the aqueous cleavage of the Si-O bond of Si(OH)3-OSiH3 (a cluster model of SiO2) by water, 1 further explicit water, in pure water, associative path by PBE0-D3(BJ)/SMD//B3LYP-D4 (remark: this method missed its lab check) => Gibbs energy barrier at 25 °C (largest rise from the reactants or any minimum reached first) 109.2 kJ/mol, log10 of the Eyring rate per bond in s⁻¹ (25 °C, in pure water) -6.3
water attack facilitated by H3PO4(aq) on the SiN_x model cluster Si(NHSiH3)2(OH)-NHSiH3 with rupture of the Si–N bond, with 3 extra explicit water molecules and 1 M etchant, via an associative route by ωB97M-V/C-PCM//B3LYP-D4 (remark: this method missed its lab check; ωB97M-V's Si-N barriers are far below those from measured etch rates) => Gibbs energy barrier at 25 °C (largest rise from the reactants or any minimum reached first) 65.9 kJ/mol, log10 of the Eyring rate per bond in s⁻¹ (25 °C, 1 mol/L of etchant) 1.3
HF2⁻-induced Si–Si cleavage of Si(OH)3-SiH3 in water (cluster model for Si), no further explicit waters, etchant at 1 mol/L, associative path by r2SCAN-D4/SMD//B3LYP-D4 (remark: this method missed its lab check; B3LYP-D4 and ωB97M-V disagree, so the saddle may be misplaced; with so few waters the separated reactants lie too high, so the etchant seems too reactive) => Gibbs energy barrier at 25 °C (largest rise from the reactants or any minimum reached first) 51.6 kJ/mol, log10 of the Eyring rate per bond in s⁻¹ (25 °C, 1 mol/L of etchant) 3.7
aqueous cleavage of the Si-N bond of Si(NH2)2-NH in the ring Si(NH2)2NH(SiH2NH) (a cluster model of silicon nitride) by F⁻, with 3 extra explicit water molecules and 1 M etchant, via an associative route by r2SCAN-D4/SMD//B3LYP-D4 (remark: this method missed its lab check; ωB97M-V's Si-N barriers are far below those from measured etch rates) => Gibbs energy barrier at 25 °C (largest rise from the reactants or any minimum reached first) 49.5 kJ/mol, log10 of the Eyring rate per bond in s⁻¹ (25 °C, 1 mol/L of etchant) 4.1
aqueous-phase Si–H hydrolysis by H2O in the SiH2(SiH3)-H cluster model of Si, 3 additional explicit water molecules, pure water, associative pathway, not the lowest one found by r2SCAN-D4/SMD//B3LYP-D4 (remark: this method missed its lab check) => Gibbs energy barrier at 25 °C (largest rise from the reactants or any minimum reached first) 112.0 kJ/mol
F⁻-mediated aqueous-phase reaction of H2O with the silicon cluster model Si(SiH3)(OH)2-SiH3 that breaks the Si–Si bond, with 3 extra explicit water molecules and 1 M etchant, via an associative route by LC-ωPBE-D3(BJ)/SMD//B3LYP-D4 (remark: this method missed its lab check) => Gibbs energy barrier at 25 °C (largest rise from the reactants or any minimum reached first) 82.7 kJ/mol, log10 of the Eyring rate per bond in s⁻¹ (25 °C, 1 mol/L of etchant) -1.7
Zn-O bond cleavage in Zn(OH)(H2O)2-OSn(OH)3 (a cluster model for In, Ga, Zn or Sn oxides such as IGZO or ITO) by aqueous H3PO4, 1 M etchant, 3 more waters treated explicitly, bond from the metal to the incoming group forms first by LC-ωPBE-D3(BJ)/SMD//B3LYP-D4 (remark: this method missed its lab check; the metal has fewer neighbors than in many solids, so may react far more easily than its film; the metal may hold too few waters; ωB97M-V's barriers on metals are below measured ones; forms with a further bridge, which can be much lower, were left out) => Gibbs energy barrier at 25 °C (largest rise from the reactants or any minimum reached first) 11.3 kJ/mol, log10 of the Eyring rate per bond in s⁻¹ (25 °C, 1 mol/L of etchant) 10.8
aqueous reaction in which a water molecule, assisted by HF, cleaves the Si-F bond of Si(OH)3-F, extra explicit waters: 3, etchant: 1 M, mechanism: associative, path: alternative to the lowest found by DLPNO-CCSD(T)/CBS//B3LYP-D4 plus ωB97M-V/SMD solvation (remark: this method missed its lab check) => Gibbs energy barrier at 25 °C (largest rise from the reactants or any minimum reached first) 94.8 kJ/mol
the aqueous cleavage of the Si-O bond of Si(OH)F2-OSiH3 (a cluster model of SiO2) by F⁻, 2 further explicit waters, etchant at 1 mol/L, an alternative to the lowest path found, associative path by LC-ωPBE-D3(BJ)/SMD//B3LYP-D4 (remark: this method missed its lab check) => Gibbs energy barrier at 25 °C (largest rise from the reactants or any minimum reached first) 69.7 kJ/mol
Si–Ge bond cleavage in Si(GeH3)(OH)2-GeH3 (a cluster model of SiGe) by HF2⁻ in aqueous solution, with 3 extra explicit water molecules and 1 M etchant, via an associative route by DLPNO-CCSD(T)/CBS//B3LYP-D4 plus ωB97M-V/SMD solvation (remark: this method missed its lab check; ωB97M-V's barriers for Ge and SiGe are far above those from measured etch rates) => Gibbs energy barrier at 25 °C (largest rise from the reactants or any minimum reached first) 59.7 kJ/mol, log10 of the Eyring rate per bond in s⁻¹ (25 °C, 1 mol/L of etchant) 2.3
Ga–N bond cleavage in Ga(OH)2(H2O)-NHGa(OH)2(H2O) (a cluster model of GaN) by HF2⁻ in aqueous solution, microsolvated by 3 additional H2O, etchant at 1 M, associative route (new group binds the metal first), not the lowest identified by ωB97M-V/SMD//B3LYP-D4 (remark: this method missed its lab check; the metal has fewer neighbors than in many solids, so may react far more easily than its film; the metal may hold too few waters; ωB97M-V's barriers on metals are below measured ones; forms with a further bridge, which can be much lower, were left out) => Gibbs energy barrier at 25 °C (largest rise from the reactants or any minimum reached first) 68.2 kJ/mol
In–P bond cleavage in In(OH)2(H2O)-PH2 (InP cluster model) by acetic acid in aqueous solution, microsolvated by 3 additional H2O, etchant at 1 M, associative route (new group binds the metal first), not the lowest identified by ωB97M-V/C-PCM//B3LYP-D4 (remark: this method missed its lab check; the metal has fewer neighbors than in many solids, so may react far more easily than its film; the metal may hold too few waters; ωB97M-V's barriers on metals are below measured ones) => Gibbs energy barrier at 25 °C (largest rise from the reactants or any minimum reached first) 115.8 kJ/mol
the aqueous cleavage of the Si-O bond of Si(OSiH3)3-OH (a cluster model of SiO2) by HO2⁻ (keeping its O-O bond), 3 further explicit waters, etchant at 1 mol/L, associative path by LC-ωPBE-D3(BJ)/SMD//B3LYP-D4 (remark: this method missed its lab check) => Gibbs energy barrier at 25 °C (largest rise from the reactants or any minimum reached first) 77.0 kJ/mol, log10 of the Eyring rate per bond in s⁻¹ (25 °C, 1 mol/L of etchant) -0.7
wet chemical oxidation of the Si-Si bond of SiH(OH)2-SiH3 (Si cluster model) with aqueous H2O2, 1 M etchant, +3 explicit H2O, multi-step oxidation by PBE0-D3(BJ)/SMD//B3LYP-D4 (remark: this method missed its lab check) => Gibbs energy barrier at 25 °C (largest rise from the reactants or any minimum reached first) 81.4 kJ/mol, log10 of the Eyring rate per bond in s⁻¹ (25 °C, 1 mol/L of etchant) -1.5
the aqueous cleavage of the Si-N bond of Si(CH3)(OH)2-NHSiH3 (a cluster model of SiCN) by F⁻, 3 further explicit waters, etchant at 1 mol/L, associative path by ωB97M-V/C-PCM//B3LYP-D4 (remark: this method missed its lab check; ωB97M-V's Si-N barriers are far below those from measured etch rates) => Gibbs energy barrier at 25 °C (largest rise from the reactants or any minimum reached first) 75.6 kJ/mol, log10 of the Eyring rate per bond in s⁻¹ (25 °C, 1 mol/L of etchant) -0.5
Si-O cleavage in SiF3-OPO(OH)2 (cluster model of PSG, etchant: HF2⁻, solvent: water), with 3 extra explicit water molecules and 1 M etchant, via an associative route by LC-ωPBE-D3(BJ)/SMD//B3LYP-D4 (remark: this method missed its lab check) => Gibbs energy barrier at 25 °C (largest rise from the reactants or any minimum reached first) 35.9 kJ/mol, log10 of the Eyring rate per bond in s⁻¹ (25 °C, 1 mol/L of etchant) 6.5
rupture of the Si–O linkage of Si(OSiH3)2(OH)-OSiH3 (a molecular model of SiO2) on attack by HF together with H3PO4 in water, 1 M pre-complexed etchant, +3 explicit H2O, associative route by PBE0-D3(BJ)/SMD//B3LYP-D4 (remark: this method missed its lab check) => Gibbs energy barrier at 25 °C (largest rise from the reactants or any minimum reached first) 66.0 kJ/mol, log10 of the Eyring rate per bond in s⁻¹ (25 °C, 1 mol/L of preassociated etchant) 1.2
H2O2-mediated Ga–O bond scission in the Ga2O3 model cluster Ga(OH)F(H2O)-OGa(OH)2(H2O) in water without cleavage of the etchant's O–O bond, 1 M etchant, 3 more waters treated explicitly, bond from the metal to the incoming group forms first by r2SCAN-D4/SMD//B3LYP-D4 (remark: this method missed its lab check; the metal has fewer neighbors than in many solids, so may react far more easily than its film; the metal may hold too few waters; ωB97M-V's barriers on metals are below measured ones; forms with a further bridge, which can be much lower, were left out) => Gibbs energy barrier at 25 °C (largest rise from the reactants or any minimum reached first) 43.3 kJ/mol, log10 of the Eyring rate per bond in s⁻¹ (25 °C, 1 mol/L of etchant) 5.2
Zr–O bond scission in Zr(OH)2F-OZr(OH)3, a molecular model of ZrO2, via acidic hydrolysis with H3O⁺ in water, 3 extra explicit H2O, [etchant] = 1 M, hydrolysis pathway by PBE0-D3(BJ)/SMD//B3LYP-D4 (remark: this method missed its lab check; the metal has fewer neighbors than in many solids, so may react far more easily than its film; the metal may hold too few waters; ωB97M-V's barriers on metals are below measured ones; forms with a further bridge, which can be much lower, were left out) => Gibbs energy barrier at 25 °C (largest rise from the reactants or any minimum reached first) 51.1 kJ/mol, log10 of the Eyring rate per bond in s⁻¹ (25 °C, 1 mol/L of etchant) 3.8
reaction in water in which H2O2, acting with the H3O⁺ cation, oxidizes the Ga–As bond of Ga(OH)2(H2O)-AsH2 (a molecular model of GaAs), 3 further explicit waters, etchant at 1 mol/L, its parts already together, an alternative to the lowest path found, one-step oxidation by LC-ωPBE-D3(BJ)/SMD//B3LYP-D4 (remark: this method missed its lab check; a closed shell was kept, though an open one is lower; the metal has fewer neighbors than in many solids, so may react far more easily than its film; the metal may hold too few waters; ωB97M-V's barriers on metals are below measured ones) => Gibbs energy barrier at 25 °C (largest rise from the reactants or any minimum reached first) 153.5 kJ/mol
Si–Sn bond cleavage in Si(OH)3-SnH3 (a cluster model of SiGeSn) by OH⁻ in aqueous solution, with 3 extra explicit water molecules and 1 M etchant, via an associative route by PBE0-D3(BJ)/SMD//B3LYP-D4 (remark: this method missed its lab check) => Gibbs energy barrier at 25 °C (largest rise from the reactants or any minimum reached first) 57.1 kJ/mol, log10 of the Eyring rate per bond in s⁻¹ (25 °C, 1 mol/L of etchant) 2.8
Hf–O bond cleavage in Hf(OH)3-OHf(OH)3 (a cluster model of HfO2) by H2PO4⁻ in aqueous solution, 1 M etchant, 3 more waters treated explicitly, bond from the metal to the incoming group forms first by ωB97M-V/SMD//B3LYP-D4 (remark: this method missed its lab check; the metal has fewer neighbors than in many solids, so may react far more easily than its film; the metal may hold too few waters; ωB97M-V's barriers on metals are below measured ones; forms with a further bridge, which can be much lower, were left out) => Gibbs energy barrier at 25 °C (largest rise from the reactants or any minimum reached first) 73.1 kJ/mol, log10 of the Eyring rate per bond in s⁻¹ (25 °C, 1 mol/L of etchant) 0.0
aqueous cleavage of the Si-Si bond of SiF-Si under the dimer of a nine-atom cage cut from Si(100) and capped with H (a cluster model of silicon) by F⁻, with 3 extra explicit water molecules and 1 M etchant, via an associative route by PBE0-D3(BJ)/SMD//B3LYP-D4 (remark: this method missed its lab check; rough, as its top isn't a saddle) => Gibbs energy barrier at 25 °C (largest rise from the reactants or any minimum reached first) 78.4 kJ/mol, log10 of the Eyring rate per bond in s⁻¹ (25 °C, 1 mol/L of etchant) -0.9
GeH2(GeH3)–OH + HCl reaction in water (Ge–O cleavage, cluster model of Ge), 1 M pre-complexed etchant, +3 explicit H2O, associative route by r2SCAN-D4/SMD//B3LYP-D4 (remark: this method missed its lab check) => Gibbs energy barrier at 25 °C (largest rise from the reactants or any minimum reached first) 24.2 kJ/mol, log10 of the Eyring rate per bond in s⁻¹ (25 °C, 1 mol/L of preassociated etchant) 8.6